Simulation summary

| Compound | Space group | Method | Heat of formation [eV/atom] |
|---|---|---|---|
| Cs$_{2}$KP | P6$_{3}$/mmc | r2SCAN+rVV10 | -0.4 |